An In atom (neighbours O at 2.04, 2.11, 2.16, 2.24 and 2.26 Å; H at 2.13 Å; nearest metal Zn at 3.04 Å; 2.13 Å from the defect) at an O vacancy holding two H (charge +1; as two H on metals; the missing O was bonded to 3 In and 1 Zn; nearest metals Zn at 1.7 Å, In at 2.3 Å, In at 2.3 Å, In at 2.5 Å and Zn at 3.0 Å) in glassy InGaZnO4 was studied in LAK on r2SCAN geometries (remark: a learned potential made the glass; the structure isn't a minimum in HSE06; this form is never the stable one in HSE06), where its s-channel spin population in the atom's projector augmented-wave sphere equals 0.001 electrons, its p-electron spin moment of the atom within its PAW sphere equals 0.007 electrons and its net spin of d character in the atom's projector augmented-wave sphere equals 0.011 electrons.
the gas-phase reaction Ir(Me-amd)3 + H2O → Ir(OH)(Me-amd)2 + HMe-amd (Me-amd: N,N'-dimethylacetamidinato) was studied in r2SCAN-D4//PBE0-D3(BJ) (remark: not checked against measurements; the saddle lies below the separated products; the barrier from the reactants' complex may be much higher), where its single-step enthalpy barrier at 298 K from separated reactants equals 44.5 kJ mol⁻¹.
The reaction HfCl4 → HfCl3* + Cl* at a full inhibitor layer of aniline (bound by aniline → C6H6N* + H*; 1.4 per nm²) on SiO2 (amorphous, dried, strained exposed Si, 1.4 free OH/nm²) (1.45 nm² surface unit cell) was studied in optB88-vdW//r2SCAN+rVV10 (remark: not checked against measurements; one patch of a glass that a learned potential made; the slab has a lower form), where its reaction energy with the products still adsorbed, referenced to the separated reactants equals -0.67 eV.
CoGa3 (P42/mnm) (r2SCAN structure) was studied in r2SCAN+SOC, where its (ρ₀λ)_a, constant mean free path equals 36.4 ×10⁻¹⁶ Ω m², its ρλ along the c axis at constant λ equals 31.2 ×10⁻¹⁶ Ω m² and its resistivity scaling figure of merit ρλ (constant-λ approximation, from orientation-averaged σ) equals 34.5 ×10⁻¹⁶ Ω m².
an m-HfO2 (011) slab in vacuum (P21/c, 8 cation layers) (3 × (O → NH) per face per cell, cell area 37 Å²) was studied in r2SCAN+rVV10 (remark: not checked against measurements), where its cation interlayer relaxation Δd_1,2 vs. bulk (counted from the surface inward, top and bottom averaged) equals -11.2 %, its cation interlayer relaxation Δd_2,3 vs. bulk (counted from the surface inward, top and bottom averaged) equals 1.4 %, its cation interlayer relaxation Δd_3,4 vs. bulk (counted from the surface inward, top and bottom averaged) equals -0.4 % and its cation interlayer relaxation Δd_4,5 vs. bulk (counted from the surface inward, top and bottom averaged) equals 0.3 %.
the gas-phase ion-pair formation e⁻ + Se(SH)2 → Se(SH)⁺ + SH⁻ + e⁻ was studied in CCSD(T)//ωB97X-D3(BJ) (remark: not checked against measurements; a ground state's spin is unsure), where its thermochemical threshold at 0 K equals 8.98 eV.
F on C's site next to interstitial F in 4H-SiC (P63mc) (4H polytype, charge +1, spin 1/2, on the quasi-cubic site of C, about C1 symmetry, nucleus: F with 2 Si at 1.76 to 1.82 Å, part of the defect, 1.82 Å from the atom with the most spin) was studied in DD-PBE0 on HSE06 geometries (remark: probably depends on the cell's size), where its isotropic ¹⁹F hyperfine coupling constant equals 773 MHz, its anisotropic ¹⁹F hyperfine constant b (A∥ = a + 2b) equals 6.91 MHz and its atomic spin population (Voronoi partitioning) equals 0.031 electrons.
Within B2GP-PLYP-D3(BJ)//ωB97X-D3(BJ), the gas-phase dissociation Hf(NH2)(NMe2) → Hf(NH2) + NMe2 (remark: not checked against measurements) is found to have a bond strength (BDE, 0 K) of 4.07 eV.
The reaction Al* + 3 F* + 2 NH3(g) → Al vacancy + AlF3(NH3)2(g) at a top Al atom (originally bonded to 2 O and 2 F) on amorphous Al2O3 with 7.2 F/nm² (surface unit cell of 1.11 nm²) was studied in r2SCAN+rVV10 (remark: not checked against measurements; one patch of a glass that a learned potential made; the surface is metastable, as it has a lower form), where its overall reaction energy, normalised to the number of atoms removed equals 0.48 eV.
A neutral Ga atom on Al's site in pristine AlN(11-20) (1.07 nm² surface cell) was studied in r2SCAN+rVV10 (remark: its k-points omit Γ, so the gap may be too wide), where its highest occupied level of the slab (with Ga in the top atomic layer, relative to vacuum) equals -6.14 eV, its lowest unoccupied level of the slab (with Ga in the top atomic layer, relative to vacuum) equals -2.21 eV, its highest occupied level of the slab (with Ga in the second atomic layer, relative to vacuum) equals -6.11 eV and its lowest unoccupied level of the slab (with Ga in the second atomic layer, relative to vacuum) equals -2.10 eV.
The (Sb_Si–V_Si) defect complex in c-silicon (charge 0, spin 1/2, about Cs symmetry, nucleus: Si with 3 Si at 2.36 to 2.50 Å, 3.67 Å from the atom with the most spin, mean of 2 alike) was studied in HSE (remark: the ground state is unsure; the isotropic part lacks core polarization), where its isotropic hyperfine constant a(²⁹Si) equals -13.3 MHz and its anisotropic ²⁹Si hyperfine constant b (A∥ = a + 2b) equals -1.20 MHz.
the gas-phase reaction Ni(PF3)4 → Ni(PF3)3 + PF3 was studied in ωB97M-V//PBE0-D3(BJ) (remark: this method missed its lab check), where its reaction enthalpy at 298 K equals 140.4 kJ mol⁻¹.
A W_Si center in zincblende Si0.5Ge0.5 (F-43m) (ordered alloy, total magnetic moment 2 μB for q = 0 and 1 μB for q = -1) was studied in DD-r2SCAN (remark: the same atoms are lower as another defect; the spin is unsure; such values missed their lab check), where its full width at half maximum of the emission band at 0 K for hole capture at charge -1 equals 0.08 eV.
Within RPBE//rev-vdW-DF2, the reaction CH3NH* → CH2NH* + H* on Si-terminated PtSi(011) (axes b < a < c) is found to have an activation barrier relative to the adsorbed reactant of 0.93 eV.
gaseous GeMe3(SiCl3) (name: trimethyl(trichlorosilyl)germane) was studied in ωB97M-V without VV10//ωB97X-D3(BJ) (remark: not checked against measurements), where its mean static electronic polarisability equals 20.3 Å3.
Within transition-state theory on r2SCAN+rVV10, the reaction O-H* + Hf(NEtMe)4 → O-Hf(NEtMe)3* + HNEtMe (Hf(NEtMe)4 = tetrakis(ethylmethylamido)hafnium) on a-MoO3 surface (4.1 OH nm⁻²) representing the native oxide of molybdenum (10 Pa gas pressure, 1.46 nm² cell) (remark: this method missed its lab check on sticking probabilities; an electron probably moves on adsorption; an upper limit; no saddle was found; one patch of a glass that a learned potential made) is found to have a log10 of the net rate per site in s⁻¹ at 150 °C, ignoring competing reactions of 4.1, a log10 of the net rate per site in s⁻¹ at 250 °C, ignoring competing reactions of 4.1, a log10 of the net rate per site in s⁻¹ at 350 °C, ignoring competing reactions of 4.0 and a log10 of the net rate per site in s⁻¹ at 450 °C, ignoring competing reactions of 4.0.
Within rev-vdW-DF2, Ta(NH2)I2_ad on N-term. ε-TaN(10-11) (remark: some starts fell apart, so it may be short-lived) is found to have a shortest adsorbate-to-substrate Ta–N bond distance of 2.15 Å, a shortest bond from adsorbate Ta to surface Ta of 2.75 Å, a shortest adsorbate-to-substrate I–Ta bond distance of 2.91 Å, a shortest adsorbate-to-substrate N–Ta bond distance of 2.19 Å, a d_max(Ta-I) within the adsorbate of 2.78 Å and a d_Ta–N of the adsorbed species of 2.19 Å.
Within RPBE on rescaled rev-vdW-DF2 geometries, substitutional As at the Co site 0.9 Å below the Co/Si-terminated CoSi(100) surface (arsenic relaxes away from the ideal site) (remark: the same calculation in rev-vdW-DF2 missed its lab check on pure metals) is found to have a segregation energy ΔE_seg referenced to a like site 4.3 Å beneath the surface (negative values favour this site) of -3.97 eV.
Ru on the Al site at the (112)[1-10] symmetric tilt grain boundary in θ-CuAl2 (one impurity atom per 0.83 nm²) was studied in GGA-PBEsol (remark: not checked against measurements; a lower, rearranged form isn't counted; the fracture surfaces are metastable), where its ΔW_sep per solute atom (Rice-Wang), solute at the most stable site of either fracture surface, negative for embrittlement equals 0.12 eV.
Within r²SCAN, an H atom (of a hydroxyl; nearest O at 0.968 and 2.31 Å; its O has Zn at 2.02 Å (which has 4 O), Zn at 2.11 Å (5 O), Zn at 2.12 Å (4 O)) at interstitial H (charge +1; as a hydroxyl; nearest metals Zn at 2.3 Å, Zn at 2.4 Å, Zn at 2.5 Å, Zn at 2.7 Å and Zn at 2.7 Å) in amorphous Ga-Zn oxide (Ga:Zn = 1:5) (remark: such values missed their lab check, which had only other elements; a learned potential made the glass; includes a lasting rearrangement of the glass) is found to have a quadrupolar coupling C_Q(²H) of 0.294 MHz and a η (EFG) of 0.02.
A Ga atom (bonded to 4 O; 3.91 Å from the defect) at an O vacancy (charge +2; the missing O was bonded to 1 In, 1 Ga and 1 Zn; nearest metals Ga at 1.9 Å, In at 2.1 Å, Zn at 2.3 Å, Zn at 3.2 Å and Zn at 3.3 Å) in amorphous In-Ga-Zn oxide (In:Ga:Zn = 1:1:4) was studied in r²SCAN (remark: such values missed their lab check; a learned potential made the glass; includes a lasting rearrangement of the glass), where its C_Q(⁷¹Ga) equals -9.7 MHz and its η (EFG) equals 0.81.
Within ωB97M-V//ωB97X-D3(BJ), the gas-phase silylation Co(CH2CHCH2)(CO)3 + SiH4 → Co(SiH3)(CO)3 + CH3CHCH2 (remark: not checked against measurements; part of the path wasn't followed, so the barrier may be higher) is found to have a Δ‡H at 298 K (singlet PES, referenced to separated reactants) of 92.4 kJ mol⁻¹.
SiCl4* on TiSi2(131) (C54 phase, Si/Ti termination, cell with a < b < c) was studied in detailed balance with unit sticking on rev-vdW-DF2 (remark: this method missed its lab check on binding energies), where its log10 k_des (s⁻¹) at 200 °C equals 7.9, its log10 k_des (s⁻¹) at 300 °C equals 9.2 and its log10 k_des (s⁻¹) at 400 °C equals 10.1.
the SeBr3⁻ + Br dissociation channel of electron attachment to an isolated SeBr4 molecule was studied in CCSD(T)//ωB97X-D3(BJ) (remark: not checked against measurements), where its thermochemical threshold at 0 K equals -2.77 eV.
Within ωB97X-D3(BJ), gaseous RuH(SiH3)(dmbd)(CO)2 (dmbd: 2,3-dimethylbutadiene) is found to have an electric dipole moment of 2.98 D.
Within r2SCAN+rVV10 on rev-vdW-DF2 geometries, an ordered monolayer of the alkyne C14H26 (R-C≡CH → RCC* + ½ H2, R = dodecyl) on clean TiN(100) (grafting density 4.48 molecules/nm², 2 per simulation cell) (remark: this kind of calculation missed its lab check; such changes were mostly too negative) is found to have a ΔΦ of 0.82 eV.
Within r2SCAN+rVV10, an Y_In center in indium(III) antimonide-I is found to have a Bader charge on Y for defect charge state q = 0 of 1.73 e.
wurtzite GaN doped with 16.7% B on the cation sites ((0001) film, εxx = εyy = -2%, single SQS cell (Ga40B8N48), single ferroelectric domain) was studied in r2SCAN+rVV10 (remark: this method missed its lab check), where its d33,eff of a clamped film along the film normal equals -0.29 pm/V.
a molecule of N2 occupying an interstice in an amorphous oxide of Ga and Zn in the atomic ratio 2:1 (void-edge site that at charge 0 holds an end-on N2 molecule, distal N not bonded to a metal, proximal N 2.50 Å from Zn, Fermi energy at the conduction band bottom, N2 gas as reference) was studied in r²SCAN (remark: a learned potential made the glass; not checked against measurements; without dispersion; one site in one model), where its defect formation energy, q = 0 equals 0.68 eV.
the (100) surface of non-polar orthorhombic (Pbcn) Hf0.5Zr0.5O2 (with water at a chemical potential of -1.0 eV from a free molecule's energy at 0 K, lowest termination found) was studied in r2SCAN+rVV10 (remark: not checked against measurements), where its water coverage equals 6.7 H2O per nm².
Within ωB97M-V/SMD//B3LYP-D4, H3O⁺-assisted hydrolysis of In(OH)2(H2O)–PH2 (a cluster mimicking InP) at the In–P bond in water (3 additional explicit water molecules, 1 M etchant, hydrolysis) (remark: this method missed its lab check; the change with temperature is unreliable; the metal has fewer neighbors than in many solids, so may react far more easily than its film; the metal may hold too few waters; ωB97M-V's barriers on metals are below measured ones) is found to have a Gibbs free energy barrier at 80 °C (largest rise from the reactants or any preceding minimum) of 102.3 kJ mol⁻¹, a decadic logarithm of the Eyring–Polanyi rate per bond in s⁻¹ at 80 °C with etchant at 1 mol dm⁻³ of -2.3, a Gibbs free energy barrier at 160 °C (largest rise from the reactants or any preceding minimum) of 103.1 kJ mol⁻¹ and a decadic logarithm of the Eyring–Polanyi rate per bond in s⁻¹ at 160 °C with etchant at 1 mol dm⁻³ of 0.5.
Within r2SCAN+rVV10, an inhibitor layer of acetic acid (bound by AcOH + OH* → C2H3O2* + H2O) on hydroxylated (-111) surface of monoclinic ZrO2, with 4.5 bridging OH groups per nm² (1.33 nm² supercell, coverage of 0.8 molecules/nm²) is found to have a highest occupied level of the slab relative to vacuum of -6.30 eV and an E_LUMO of the slab relative to E_vac of -1.88 eV.